DFT results

r2SCAN ΔSCF gives the nearest metal to an H on metal at an O vacancy holding one H (charge -1; with two electrons trapped on metals) in amorphous gallium zinc oxide with an atomic Ga:Zn ratio of 2:1 (remark: not checked against measurements; a learned potential made the glass; without the cell's charged background, about 0.2 eV higher per unit of positive charge; most sites are probably less stable than at charge +1) a Ga 2p ⟨ΔEb⟩ over 4 Ga sites (zero at the mean Ga binding energy of the film without defects) of -0.40 eV, a lower end of the range of Ga 2p binding-energy shifts ΔEb at 4 Ga sites (zero at the Ga mean of the film without defects) of -0.83 eV and a maximum ΔEB(Ga 2p) over 4 Ga-occupied sites, referenced to the mean for Ga in the defect-free film of 0.01 eV.
HSE06 ΔSCF on r2SCAN geometries predicts that a Ga atom (neighbours O at 1.79, 1.84, 1.85 and 1.91 Å; nearest metal In at 2.98 Å) in amorphous indium gallium oxide with an atomic In:Ga ratio of 3:1 (defect-free, quenched sample 2) (remark: not checked against measurements; a learned potential made the glass) has a ΔEB(Ga 2p) with respect to the pristine-film Ga average of -0.19 eV.
r2SCAN ΔSCF gives a Ga atom (neighbours O at 1.84, 1.84, 1.87 and 1.87 Å; nearest metal Zn at 2.86 Å; 3.72 Å from the defect) at interstitial H (charge +1; as a hydroxyl; nearest metals Zn at 2.3 Å, Zn at 2.3 Å, Zn at 2.5 Å, In at 2.6 Å and In at 2.7 Å) in amorphous oxide with a metal composition of In:Ga:Zn = 3:1:2 (remark: not checked against measurements; a learned potential made the glass; without the cell's charged background, about 0.2 eV higher per unit of positive charge) a ΔEB(Ga 2p) with respect to the pristine-film Ga average of -0.02 eV.
LAK ΔSCF on r2SCAN geometries gives a Ga atom (neighbours O at 1.81, 1.87 and 1.93 Å; H at 1.56 Å; nearest metal Zn at 2.87 Å; 1.56 Å from the defect) at an O vacancy holding one H (charge +1; as H on metal; the missing O was bonded to 1 In, 1 Ga and 1 Zn; nearest metals Ga at 1.9 Å, Zn at 2.3 Å, In at 2.6 Å, Zn at 3.0 Å and In at 3.5 Å) in amorphous oxide with a metal composition of In:Ga:Zn = 4:2:3 (remark: not checked against measurements; a learned potential made the glass; without the cell's charged background, about 0.2 eV higher per unit of positive charge) a ΔEB(Ga 2p) with respect to the pristine-film Ga average of 0.22 eV.
r2SCAN ΔSCF predicts that a Ga atom (neighbours O at 1.80, 1.82 and 1.84 Å; H at 1.71 Å; nearest metal Zn at 2.89 Å; 1.71 Å from the defect) at an O vacancy holding one H (charge +1; as H on metal; the missing O was bonded to 1 Ga and 2 Zn; nearest metals Zn at 1.9 Å, Ga at 1.9 Å, Zn at 2.3 Å, Zn at 3.5 Å and In at 3.6 Å) in amorphous oxide with a metal composition of In:Ga:Zn = 1:1:4 (remark: not checked against measurements; a learned potential made the glass; without the cell's charged background, about 0.2 eV higher per unit of positive charge) has a ΔEB(Ga 2p) with respect to the pristine-film Ga average of 0.09 eV.
PBEsol ΔSCF on r2SCAN geometries predicts that a complex of a F interstitial and a H interstitial (F_i–H_i) in wurtzite GaN in P63mc (charge 0, atom: Ga with 3 N at 1.91 to 1.93 Å and 1 F at 1.94 Å, 1.9 Å from the defect) (remark: such values missed their lab check, which had only other elements) has a ΔEB(Ga 2p) relative to the perfect crystal of 0.57 eV.
HSE06 ΔSCF on r2SCAN geometries predicts that Na on Ga's site in zinc-blende GaAs in F-43m (charge -2, atom: Ga with 4 As at 2.39 to 2.48 Å, 4.0 Å from the defect) (remark: such values missed their lab check, which had only other elements; one k-point can split like atoms by about 0.3 eV) has a ΔEB(Ga 2p) relative to the perfect crystal of -0.55 eV.
r2SCAN ΔSCF gives a Ga atom (neighbours O at 1.80, 1.84, 1.88 and 1.88 Å; nearest metal Zn at 2.83 Å; 2.07 Å from the defect) at an O vacancy (charge +2; the missing O was bonded to 3 In and 1 Ga; nearest metals Ga at 2.1 Å, In at 2.5 Å, In at 2.5 Å, In at 2.7 Å and In at 3.3 Å) in amorphous In-Ga-Zn oxide (In:Ga:Zn = 3:1:1) (remark: not checked against measurements; a learned potential made the glass; without the cell's charged background, about 0.2 eV higher per unit of positive charge) a ΔEB(Ga 2p) with respect to the pristine-film Ga average of 0.33 eV.
HSE06 ΔSCF on r2SCAN geometries gives a Ga atom (neighbours O at 1.83, 1.88 and 1.91 Å; H at 1.58 Å; nearest metal Zn at 2.70 Å; 1.55 Å from the defect) at an O vacancy holding one H (charge +1; as H on metal; the missing O was bonded to 1 In, 1 Ga and 1 Zn; nearest metals Ga at 1.5 Å, Zn at 2.4 Å, In at 3.3 Å, Zn at 3.4 Å and Zn at 3.4 Å) in amorphous InGaZnO4 with a low mass density of 5.24 g cm⁻³ (remark: not checked against measurements; a learned potential made the glass; without the cell's charged background, about 0.2 eV higher per unit of positive charge) a ΔEB(Ga 2p) with respect to the pristine-film Ga average of 0.16 eV.
LAK ΔSCF on r2SCAN geometries gives a Ga atom (with a share of the trapped electrons; neighbours O at 1.98, 1.99 and 2.20 Å; nearest metal Ga at 2.96 Å; 1.98 Å from the defect) at interstitial H (charge -1; as a hydroxyl; nearest metals Ga at 2.0 Å, Ga at 2.5 Å, Ga at 2.5 Å, Ga at 3.1 Å and Ga at 3.7 Å) in Ga2O3 (amorphous) (remark: not checked against measurements; a learned potential made the glass; metals trap two of the electrons, and in HSE06 such forms are almost never as stable as charge +1; without the cell's charged background, about 0.2 eV higher per unit of positive charge) a ΔEB(Ga 2p) with respect to the pristine-film Ga average of -1.17 eV.
r2SCAN ΔSCF predicts that a Ga atom (neighbours O at 1.79, 1.85, 1.86 and 1.99 Å; nearest metal Zn at 2.88 Å; 2.07 Å from the defect) at an O vacancy (charge +2; the missing O was bonded to 1 In, 1 Ga and 1 Zn; nearest metals Ga at 2.1 Å, Zn at 2.1 Å, In at 2.3 Å, In at 3.7 Å and In at 3.8 Å) in amorphous oxide with a metal composition of In:Ga:Zn = 2:1:1 (remark: not checked against measurements; a learned potential made the glass; without the cell's charged background, about 0.2 eV higher per unit of positive charge) has a ΔEB(Ga 2p) with respect to the pristine-film Ga average of 0.73 eV.
r2SCAN ΔSCF gives a Ga atom (neighbours O at 1.93, 1.95, 1.98 and 2.02 Å; H at 1.56 Å; nearest metal Ga at 3.01 Å; 1.56 Å from the defect) at interstitial H (charge -1; as H on metal; nearest metals Ga at 1.6 Å, Zn at 2.5 Å, Ga at 2.7 Å, In at 2.9 Å and In at 3.3 Å) in amorphous In-Ga-Zn oxide (In:Ga:Zn = 1:4:1) (remark: not checked against measurements; a learned potential made the glass; usually not the lowest form at this charge; without the cell's charged background, about 0.2 eV higher per unit of positive charge) a ΔEB(Ga 2p) with respect to the pristine-film Ga average of -0.34 eV.